First-principles data

According to rev-vdW-DF2, NBN adsorbed on Ir(111) has a shortest bond from adsorbate N to surface Ir of 2.03 Å, a shortest bond from adsorbate B to surface Ir of 2.19 Å and a longest N-B bond length within the adsorbate of 1.41 Å.

According to ωB97M-V//r2SCAN+rVV10, NbCl5 on the Si(100)-(2×1):H surface, one H on every dimer atom (molecularly adsorbed at 0.85 per nm²) (remark: not checked against measurements) has an adsorption energy (negative if bound) of -0.84 eV.

At the r2SCAN+rVV10 level, TiF4 adsorbed on fluorinated monoclinic HfO2(-111), with 18.3 F per nm² (coverage 0.76 per nm², intact) (remark: the surface is metastable, as it has a lower form; a bond of the surface opens) shows a deformation energy of the surface of 0.72 eV, a deformation energy of the adsorbate of 0.77 eV, an interaction energy of the deformed adsorbate and surface of -2.52 eV, a nonlocal dispersion term of the adsorption energy of -0.31 eV, a zero-point energy change on adsorption of 0.04 eV and a highest harmonic wavenumber of the adsorbate of 813 cm-1.

At the r2SCAN with spin–orbit coupling + Boltzmann transport with a constant mean free path level, Mg3Ni2Ga (No. 227) (geometry optimized at the r²SCAN level) (remark: the same calculation in r2SCAN missed its lab check) shows an apparent carrier density from the size of the mean Hall coefficient at 295 K of 6.75 ×10²² cm⁻³ and a Hall mobility at 295 K per nm of mean free path of 0.612 cm²/(V s).

At the DFT-r2SCAN level, SiGe (space group F-43m) doped with 2.2×10²⁰ cm⁻³ B occupying 0.926% of the Si sublattice (ordered alloy, neutral dopants in a periodic supercell, undoped r2SCAN lattice parameters, without SOC) (remark: not checked against measurements) shows a Fermi level below the valence band edge (undoped host with as many holes in jellium) of 0.137 eV.

According to scalar-relativistic r2SCAN, a single gas-phase pair of neutral Rb and Sn atoms (lowest of the calculated electronic states) has a highest occupied orbital energy (0.3 Å apart) of -3.47 eV, a highest occupied orbital energy (0.35 Å apart) of -3.50 eV, a highest occupied orbital energy (0.4 Å apart) of -2.95 eV, a highest occupied orbital energy (0.45 Å apart) of -4.15 eV, a highest occupied orbital energy (0.5 Å apart) of -3.84 eV and a highest occupied orbital energy (0.6 Å apart) of -3.42 eV.

According to rev-vdW-DF2, solid Cu(C7H10)(C5F7O2) (C7H10 has SMILES C=C(C)C#CCC, C5F7O2 has SMILES O=C(C(F)=C([O-])C(F)(F)F)C(F)(F)F) (molecular crystal, space group P21/c, 4 formula units per primitive cell) has a density of 1.808 g/cm³ and a lattice constant along the unique axis of 20.325 Å.

At the r2SCAN with spin–orbit coupling + Boltzmann transport level, MgAg2In (No. 225) (remark: the same calculation in r2SCAN missed its lab check; the lattice has imaginary phonons at 295 K in one or more functionals) shows a phonon-limited resistivity at 295 K of 6.25 μΩ cm, a phonon-limited resistivity at 373 K of 7.96 μΩ cm and a phonon-limited resistivity at 673 K of 14.5 μΩ cm.

At the rev-vdW-DF2 level, the reaction BC* → B* + C* on Al/Sc-terminated Al3Sc(111) shows a B-C distance in the transition state (breaking bond) of 2.26 Å, a magnitude of the transition state's imaginary frequency (rigid slab) of 88 cm-1, a net Bader charge on the adsorbate in the transition state of -4.51 e and a zero-point correction to the forward barrier of -0.05 eV.

At the r2SCAN molecular dynamics level, the recoil ejection of Al from the surface of bare Al(100) (kick 50° from the outward normal at a random open azimuth to the Al atom, which has 8 Al-Al bonds to the surface and is outermost, 1.27 nm² cell at 0 K, one trajectory after a recoil of 7.923 eV) shows a magnetic moment within the Al's atomic spheres (at 10.91 fs) of 0.00 μB, a magnetic moment within the Al's atomic spheres (at 21.13 fs) of 0.00 μB, a magnetic moment within the Al's atomic spheres (at 31.61 fs) of 0.00 μB, a magnetic moment within the Al's atomic spheres (at 42.28 fs) of 0.00 μB, a magnetic moment within the Al's atomic spheres (at 54.71 fs) of 0.00 μB and a magnetic moment within the Al's atomic spheres (at 66.2 fs) of 0.00 μB.

At the HISS level, an O vacancy near the interface of SiO2 on 4H-SiC(11-20) (3.0 Å into the amorphous SiO2 from interface 2, at a site bonded to 2 Si) (remark: one site in one model; the same calculation in HSE06 missed its lab check) shows a transition level above valence band of 4H-SiC (+2/0) of 0.42 eV.

According to rev-vdW-DF2, the cyclic adsorbate cyclo[C(CF3)CHC(CF3)OSiHO] on a Cu(111) slab (remark: this method missed its lab check) has a formation energy (against HF(g), CH4(g), H2O(g), SiH4(g) and H2(g)) of 7.90 eV.

According to rev-vdW-DF2, the reaction CH3CHCHC* → CH2CHCHC* + H* on Rh(211) (remark: this method missed its lab check) has an activation barrier from the adsorbed reactant of 0.28 eV.

According to ωB97M-V//ωB97X-D3(BJ), the gas-phase dissociative ionization e⁻ + ZrCl3(NHtBu) → ZrCl3⁺ + NHtBu + 2 e⁻ (remark: not checked against measurements) has a thermochemical threshold energy at 0 K of 12.04 eV.

At the r2SCAN+rVV10 level, the ligand transfer F* + AlCl(CH3)2 → Cl* + AlF(CH3)2, which hands Cl to a top Si atom (originally bonded to 3 O and 1 F) on low-cristobalite SiO2(101) with 4.9 F per nm² (1.63 nm² slab cell) (remark: the saddle covers only part of the step) shows a zero-point correction to the activation barrier (from the adsorbed state) of 0.00 eV and a zero-point correction to the transition-state energy (relative to the separated reactants) of 0.03 eV.

At the scalar-relativistic r2SCAN level, an isolated pair of neutral Co and Bi atoms (lowest electronic state found, the interaction energy over the bare nuclei's repulsion) (remark: not checked against measurements; r2SCAN's free Co atom has a configuration that isn't the lowest in CCSD(T); lacks spin-orbit coupling, which matters here) shows a screening function (1 Å apart) of 0.00604, a screening function (1.1 Å apart) of 0.00425, a screening function (1.2 Å apart) of 0.00294, a screening function (1.3 Å apart) of 0.00204, a screening function (1.4 Å apart) of 0.00142 and a screening function (1.5 Å apart) of 0.000965.

According to r2SCAN+rVV10//rev-vdW-DF2, the reaction SiI3CH2CHCH2* → SiI2CH2CHCH2* + I* on Si-terminated PtSi(011) (axes b < a < c) (remark: the same calculation in rev-vdW-DF2 missed its lab check; the barrier may be too low, as DFT didn't follow the whole path) has an activation barrier from the adsorbed reactant of 0.30 eV and an energy of the transition state relative to the gas-phase reactant of -2.09 eV.

At the ωB97M-V//ωB97X-D3(BJ) level, the gas-phase dissociation IrCp(OH2)⁺ → IrCp + H2O⁺ (remark: not checked against measurements) shows a dissociation energy at 0 K of 7.69 eV.

At the DFT-r2SCAN level, a Zn atom (bonded to 6 O; to 5 O without the defect; 3.54 Å from the defect) at an O vacancy (charge 0; the missing O was bonded to 2 In, 1 Ga and 1 Zn; nearest metals Ga at 1.6 Å, In at 1.8 Å, Zn at 2.3 Å, In at 2.7 Å and In at 3.5 Å) in amorphous In-Ga-Zn oxide (In:Ga:Zn = 5:1:6) (remark: such values missed their lab check; a learned potential made the glass) shows a quadrupole coupling C_Q of ⁶⁷Zn of -22.2 MHz and a field-gradient asymmetry η of 0.74.

At the r2SCAN+rVV10 level, the reaction AsH3(g) → AsH2* + H* (dissociative adsorption) at the two atoms of one dimer (bare As and bare As) on clean GaAs(001) with the c(4×4)β reconstruction (for the centre dimer of a block in a cell of 1.28 nm²) shows a As-As distance at the transition state (a bond that the reaction forms) of 2.96 Å, a H-As distance at the transition state (a bond that the reaction forms) of 1.55 Å, a As-H distance at the transition state (a bond that the reaction breaks) of 2.37 Å and a lower bound on the transition state's imaginary frequency of 523 cm-1.

At the HISS level, amorphous indium gallium zinc oxide (In:Ga:Zn = 3:1:1 in atomic ratio) with interstitial oxygen (averaged over sites, EF = CBM, ½O2 reference) (remark: a learned potential made the glass; not checked against measurements, and a related check on crystals missed) shows a formation energy (charge 0) of 0.70 eV and a formation energy (charge -2) of -1.33 eV.

According to RPBE on rescaled r2SCAN geometries, fluorine trapped by the nitrogen vacancy in TaN (No. 187) (remark: not checked against measurements) has a log10 of the vacancies per host atom needed to trap half of the F (100 °C) of -42.1, a log10 of the vacancies per host atom needed to trap half of the F (400 °C) of -23.8 and a log10 of the vacancies per host atom needed to trap half of the F (800 °C) of -15.3.

According to rev-vdW-DF2//r2SCAN+rVV10, the reaction O-H* + SnMe4 → O-SnMe3* + CH4 (first ligand exchange) on amorphous InGaZnO4 with 6.9 OH per nm² (1.16 nm² cell) (remark: r2SCAN+rVV10 missed its lab check on barriers; one patch of a glass that a learned potential made) has an activation barrier (from the adsorbed state) of 1.05 eV, a transition-state energy (relative to the separated reactants) of 0.46 eV, a reverse barrier (from the adsorbed products) of 1.70 eV and an overall barrier (largest rise from any state to a later one, desorption included) of 1.05 eV.

At the LAK + defect scattering theory level, carbon in an interstitial position in PtAl2 (No. 225) (remark: not checked against measurements; a host atom left its site as it relaxed) shows a residual resistivity in the dilute limit of 12.8 μΩ cm per at.%.

At the r2SCAN ΔSCF on HSE06 geometries level, a Ga atom (bonded to 6 O at 1.94 to 2.06 Å; 7.0 Å into the β-Ga2O3 from the interface) in a stack of amorphous SiO2 on β-Ga2O3(-201) (remark: atoms' shifts narrowly missed their lab check; one small model of the interface) shows a core-level Ga 2p binding-energy shift (relative to the mean line inside the β-Ga2O3) of -0.02 eV.

According to harmonic transition-state theory on rev-vdW-DF2, SiH3SiHSiH3* → SiH3SiH* + SiH3* on the Si-terminated (10-11) surface of hexagonal MoSi2 (remark: this method missed its lab check on barriers; the surface itself rearranges; a lower path, on which other bonds change too, may exist; the barrier may be far too high, as the path may not begin at the reactant's lowest pose) has a log10 of the backward rate constant in s⁻¹ (300 °C, per site at unit coverages) of 1.4.

At the ωB97M-V/SMD//B3LYP-D4 level, the first transition state in the aqueous cleavage of the Zn-O bond of Zn(OH)(H2O)2-OSn(OH)3 (a cluster model of an oxide of In, Ga, Zn or Sn, such as IGZO or ITO) by HF2⁻ (3 further explicit waters, etchant at 1 mol/L, a path on which the metal first binds the new group; at this point: Zn-F forms) shows a Zn-O Wiberg bond order (bond to the leaving group) of 0.18, an intrinsic atomic orbital charge on the central Zn of 1.57 e, an intrinsic atomic orbital charge on the leaving O of -1.00 e and a Zn-F Wiberg bond order (forming bond) of 0.04.

According to r2SCAN + T-matrix and Boltzmann transport, a nickel dopant on an aluminum site in α-Al2O3 (No. 167) (defect density 1e20 cm-3, -1 charge state, 2 unpaired spins, electron-phonon scattering not included) (remark: this method missed its lab check on dopants that give free carriers; leaves out scattering by the defect's spin or reorientation) has a mean phonon-defect scattering rate from the mass change alone (2 THz) of 0.11 ns⁻¹, a mean phonon-defect scattering rate from the mass change alone (3 THz) of 0.68 ns⁻¹, a mean phonon-defect scattering rate from the mass change alone (4 THz) of 3.0 ns⁻¹, a mean phonon-defect scattering rate from the mass change alone (6 THz) of 52 ns⁻¹, a mean phonon-defect scattering rate from the mass change alone (8 THz) of 78 ns⁻¹ and a mean phonon-defect scattering rate from the mass change alone (12 THz) of 35 ns⁻¹.

At the a mean-field microkinetic model on rev-vdW-DF2 (worse than guessing on published processes) level, thermal ALD of Ru on Ru(0001) from Ru(C6H6)(tmm), then NH3, then H2 (doses: 10 Pa for 2 s then 100 Pa for 10 s then 100 Pa for 10 s, with 5 s purges, tmm: trimethylenemethane) (remark: this model missed its lab check; the model has no sink for the precursor's carbon, so any that stays limits growth; no growth of Ru, with solid C favoured; that may be false, as this functional puts deposition too far uphill; not yet steady) shows a net Ru growth per cycle (100 °C) of 0.0096 atoms/nm² and a net Ru growth per cycle (200 °C) of 0.021 atoms/nm².

At the r2SCAN+rVV10 level, the reaction [S]* + Hf(NMe2)4 → NMe2* + [S]Hf(NMe2)3* (Hf(NMe2)4 = tetrakis(dimethylamido)hafnium) at a full inhibitor layer of butanethiol (bound by BuSH → C4H9* + S* + ½ H2; 2.7 per nm²) on bare W(110) surface (in-plane cell area 1.48 nm²) (remark: not checked against measurements; the separated products may be too high) shows a reaction energy (from the separated reactants to the separated products) of 3.75 eV.

According to DFT (LDA), ZrO2 (Pca2₁) doped with Te at 12.5% of the cation sublattice (zero stress, one Zr28Te4O64 SQS supercell, coherent switching path through the t-phase) (remark: the same calculation in r2SCAN+rVV10 missed its lab check; the tetragonal structure is distorted; real films switch at far lower fields) has an intrinsic coercive field from the path's steepest slope (forward) of 27.2 MV/cm and an intrinsic coercive field from the path's steepest slope (backward) of 19.8 MV/cm.

At the DFT-r2SCAN level, the zirconium vacancy in HfZrO4 (No. 7) (M_tot = 1 μ_B at q = -3, M_tot = 0 μ_B at q = -4, metastable state at q = -4) (remark: one charge is never the lowest (negative U); such energies were too low in their lab check) shows a vertical emission energy if radiative (electron capture at charge -3) of 1.85 eV and a vertical photoionization energy (electron release from charge -4) of 4.21 eV.